compound & space group & theory & remark & energy of mixing from Sc3ZnO and Sc3ZnC in the Pm-3m structure [meV/atom] \\
\hline
Sc$_{6}$Zn$_{2}$CO & Fm$\bar{3}$m & HSEsol & doubtful: the cell and its end members may not have kept one structure & -56.70 \\